| formula | theory | remark | result |
|---|---|---|---|
| C2/m CuAl(10-1) on P63/mmc Ru(0001), fit 3 | r2SCAN+rVV10 | - | ideal work of separation 4.02 J/m2; shortest nearest-neighbor distance across the interface 2.40 Å; contact potential difference Φ(CuAl) − Φ(Ru) -0.793 eV |
| C2/m TiO(201) on Im-3m W(110), fit 3 | r2SCAN+rVV10 | - | ideal work of separation 3.61 J/m2; shortest nearest-neighbor distance across the interface 2.13 Å; contact potential difference Φ(TiO) − Φ(W) -2.11 eV |
| Pmmn CrSBr(001) on P42/mnm MnF2(100) | r2SCAN+rVV10 | - | ideal work of separation 0.164 J/m2; shortest nearest-neighbor distance across the interface 3.11 Å; interface dipole (ID) -0.183 eV |
| Pm-3m CuAu3(100) on I-42m Cu2WS4(001) | r2SCAN+rVV10 | this method failed a lab check: work of separation | ideal work of separation 0.832 J/m2 |
| Pa-3 PtAs2(110) on I4/mmm Bi2O2Se(103) | r2SCAN+rVV10 | - | ideal work of separation 0.739 J/m2; shortest nearest-neighbor distance across the interface 2.33 Å; interface dipole (ID) 0.347 eV |
| ZrS3(001) (P21/m)/BaTiO3(100) (P4mm) interface | r2SCAN+rVV10 | - | ideal work of separation 0.404 J/m2; shortest nearest-neighbor distance across the interface 3.31 Å |
| Tl(0001) (P63/mmc)/In5Cl9(01-12) (R-3c) interface, coincidence cell 2 | r2SCAN+rVV10 | this method failed a lab check: work of separation | ideal work of separation 0.261 J/m2 |
| Mo3Si(100) (Pm-3n)/Cu(110) (Fm-3m) interface, coincidence cell 4 | r2SCAN+rVV10 | - | ideal work of separation 4.02 J/m2; shortest nearest-neighbor distance across the interface 2.33 Å; contact potential difference Φ(Mo3Si) − Φ(Cu) -0.443 eV |
| Ba2ZrO4(001) (I4/mmm)/AlAs(110) (F-43m) interface | r2SCAN+rVV10 | - | ideal work of separation 0.779 J/m2; shortest nearest-neighbor distance across the interface 1.73 Å; interface dipole (ID) -2.59 eV |
| Na2O(111) (Fm-3m)/TiO2(101) (I41/amd) interface | r2SCAN+rVV10 | - | ideal work of separation 1.00 J/m2; shortest nearest-neighbor distance across the interface 1.73 Å; interface dipole (ID) -2.38 eV |
| SiC(110) (F-43m)/TiPtGe(110) (F-43m) interface | r2SCAN+rVV10 | - | ideal work of separation 3.32 J/m2; shortest nearest-neighbor distance across the interface 2.07 Å; interface dipole (ID) 0.821 eV |
| Zn(0001)/corundum-structured Al2O3(0001) interface | r2SCAN+rVV10 | this method failed a lab check: a work of adhesion's change between two substrates | ideal work of separation 0.740 J/m2; work of adhesion (lesser of the work of separation and twice the metal surface energy) 0.741 J/m2; Young's contact angle 73.5 degrees |
| Mo5Ge3(100) (I4/mcm)/Cu(100) (Fm-3m) interface, coincidence cell 2 | r2SCAN+rVV10 | - | ideal work of separation 2.54 J/m2; shortest nearest-neighbor distance across the interface 2.48 Å; contact potential difference Φ(Mo5Ge3) − Φ(Cu) -0.547 eV |
| Pt(100) (Fm-3m)/ZrW2(111) (Fd-3m) interface, coincidence cell 4 | r2SCAN+rVV10 | - | ideal work of separation 6.61 J/m2; shortest nearest-neighbor distance across the interface 2.48 Å; contact potential difference Φ(Pt) − Φ(ZrW2) 0.791 eV |
| C(0001) (P63/mmc)/HoTe(100) (Fm-3m) interface | r2SCAN+rVV10 | - | ideal work of separation 0.580 J/m2; shortest nearest-neighbor distance across the interface 2.52 Å; contact potential difference Φ(C) − Φ(HoTe) 1.02 eV |
| Pb(111)/LaAlO3(11−20) interface | r2SCAN+rVV10 | this method failed a lab check: a work of adhesion's change between two substrates | ideal work of separation 0.490 J/m2; work of adhesion (lesser of the work of separation and twice the metal surface energy) 0.494 J/m2; Young's contact angle 86.5 degrees |
| Mo2B(101) (I4/mcm)/V6Si5(011) (Ibam) interface | r2SCAN+rVV10 | - | ideal work of separation 4.82 J/m2; shortest nearest-neighbor distance across the interface 2.22 Å; contact potential difference Φ(Mo2B) − Φ(V6Si5) -0.401 eV |
| SrZn2P2(0001) (P-3m1)/Ba2ZnN2(001) (I4/mmm) interface, coincidence cell 3 | r2SCAN+rVV10 | - | ideal work of separation 1.09 J/m2; shortest nearest-neighbor distance across the interface 1.92 Å; interface dipole (ID) 2.87 eV |
| Fddd RuAl2(001) on F-43m GaAs(111)B | r2SCAN+rVV10 | - | ideal work of separation 1.82 J/m2; shortest nearest-neighbor distance across the interface 2.54 Å; interface dipole (ID) -0.742 eV |
| ZnTe(111)A (F-43m)/Bi2GeTe4(0001) (R-3m) interface, coincidence cell 2 | r2SCAN+rVV10 | - | ideal work of separation 0.358 J/m2; shortest nearest-neighbor distance across the interface 2.96 Å; interface dipole (ID) 0.351 eV |
| SrTl(100) (Pm-3m)/ZrO2(100) (P42/nmc) interface, coincidence cell 2 | r2SCAN+rVV10 | this method failed a lab check: work of separation | ideal work of separation 1.02 J/m2 |
| Fm-3m RbBr(100) on P4/nmm Bi2OS2(001) | r2SCAN+rVV10 | - | ideal work of separation 0.241 J/m2; shortest nearest-neighbor distance across the interface 3.42 Å; interface dipole (ID) -0.478 eV |
| Nd(0001) (P63/mmc)/CaZnF4(112) (I41/a) interface | r2SCAN+rVV10 | this method failed a lab check: work of separation | ideal work of separation 1.76 J/m2 |
| BeSe(110) (F-43m)/Bi2Te2Se(0001) (R-3m) interface | r2SCAN+rVV10 | - | ideal work of separation 0.229 J/m2; shortest nearest-neighbor distance across the interface 3.63 Å; interface dipole (ID) 0.0909 eV |